First-principles data

We ran r2SCAN+rVV10 on the etch step CH3F(g) → CH3 (on 1 Ni) + F (on 1 Ni) (CH3F breaking its C-F bond) on unpassivated NiO(100) surface (A = 1.38 nm² per surface cell) (remark: no Hubbard U) and found that its transition-state Bader charge of the reacting Ni atom is 1.39 e, its transition-state Bader charge of the reacting O atom is -1.22 e, its transition-state Bader charge of the reacting C atom is 0.00 e and its transition-state Bader charge of the reacting F atom is -0.66 e.